Calculated properties

r2SCAN+U+rVV10 predicts that MnGe2O6 in P42/mnm has a bulk modulus of 258 GPa.